Calculated properties

1. the reaction Ru(Me-amd)2(CO)2* → Ru(CH3NC(CH3)NCH2)(Me-amd)(CO)2* + H* on Ru(0001) precovered with 3.8 NH per nm², 1.59 nm² cell, Me-amd: N,N'-dimethylacetamidinate: harmonic transition-state theory on optB88-vdW//rev-vdW-DF2 (remark: the same calculation in rev-vdW-DF2 missed its lab check on clean surfaces' barriers; may be too fast, as any rise to the separated fragments isn't counted) log10 k$_{fwd}$ (s⁻¹) at 200 °C 7.9, log10 k$_{fwd}$ (s⁻¹) at 300 °C 8.8, log10 k$_{fwd}$ (s⁻¹) at 400 °C 9.4, log10 of the probability of reaction per impinging gas molecule at 300 °C, provided the layer does not block it 0.0